Mn_W–V_S complex in free-standing monolayer 2H-WS$_{2}$ by rev-vdW-DF2 (remark: its spin or shape changed in this method; not checked against measurements) -> binding energy (positive if they attract) (between neutral defects) 0.92 eV
vanadium on Mo's site beside an adatom of H in free-standing monolayer 2H-MoSe2 by HSE06 (remark: the same atoms are lower as another defect; not checked against measurements) -> binding energy (positive if they attract) (between neutral defects) 1.26 eV
Cl on Se's site beside a vacancy of Se in the same plane in free-standing monolayer 2H-WSe2 by HSE06 (remark: not checked against measurements) -> binding energy (positive if they attract) (between neutral defects) 0.56 eV
Ti_Mo–V_S complex in free-standing monolayer 2H-MoS$_{2}$ by r2SCAN+rVV10 (remark: not checked against measurements) -> binding energy (positive if they attract) (between neutral defects) 0.48 eV